| Formula | Space group | Case | Method | Work function φ [eV] |
|---|---|---|---|---|
| Ti4AlCO2 | P63/mmc, no. 194 | (10-10) facet | r2SCAN meta-GGA | 3.34 |
| HfZrIr | Fmmm, no. 69 | (101) facet | r2SCAN meta-GGA | 3.90 |
| Sc2Te | Pnma, no. 62 | (001) facet | r2SCAN+rVV10 | 3.64 |
| CaPd5 | P6/mmm, no. 191 | (10-13) facet | r2SCAN meta-GGA | 4.39 |
| ScNiC2 | P4/nmm, no. 129 | (111) facet, ISPIN = 1 | r2SCAN meta-GGA | 3.76 |
| 1T-TiSe2 | P-3m1 | (0001) surface | r2SCAN+rVV10 | 5.54 |
| La3Ga4Ge4 | Immm, no. 71 | (107) facet | r2SCAN+rVV10 | 3.86 |
| La3BiO2 | I4/mmm, no. 139 | (105) facet | r2SCAN+rVV10 | 2.80 |
| Sc4Au3Al | R-3m, no. 166 | (11-20) facet | r2SCAN+rVV10 | 3.87 |
| RbIn | R-3m, no. 166 | (0001) facet | r2SCAN meta-GGA | 1.63 |
| Hf3CN2 | Immm | (310) surface | r2SCAN meta-GGA | 3.54 |
| alpha-Fe6Ga5 | - | (20-1) facet | r2SCAN meta-GGA | 4.21 |
| V3Cr2 | I4/mmm, no. 139 | (001) facet | r2SCAN meta-GGA | 3.39 |
| Hf2InN | P63/mmc, no. 194 | (10-13) facet | r2SCAN meta-GGA | 3.95 |
| 312 MAX phase Ti3GeC2 | - | (10-10) facet | r2SCAN+rVV10 | 4.05 |
| Sc2Fe3Ru | P63/mmc | (10-11) surface | r2SCAN+rVV10 | 3.45 |